First-principles data

Formula; Space group; System; Functional; Remark; Effective mass of electrons [m_e]
ε-Lu2S3; -; -; rSCAN; -; 0.86
thortveitite-type In2Ge2O7; C2/m; under uniaxial strain of -1.2% in the [001] direction; PBE+D3; -; 0.24
copper gallium aluminum telluride (Cu2GaAlTe4); I-4; under uniaxial strain of -1.2% in the [100] direction; PBE+D3(BJ); -; 0.05
lithium copper indium telluride (LiCuIn2Te4); I-4; +3% biaxial strain in (001), no Poisson relaxation; PBEsol; -; 0.07
HfSiC2; P6_3mc; -; PBEsol; -; 0.31
lead hafnium tin oxide (Pb3Hf2SnO9); P4mm; -; PBE; -; 0.33
PbHfO3; Cm; -; PBE; doubtful; 1.45
Ti2Si3C5; P3m1; +1% uniaxial deformation along [0001], cell otherwise fixed; LDA; doubtful; 0.93